hexagonal ordered Hf0.5Zr0.5N (space group P-6m2); PET-OMAD-S (machine-learned potential); elastic constant C44: 140.3 GPa; Poisson's ratio (Hill average): 0.239; longitudinal speed of sound in a polycrystal: 6.370 km/s; transverse speed of sound in a polycrystal: 3.732 km/s; elastic Debye temperature: 545.2 K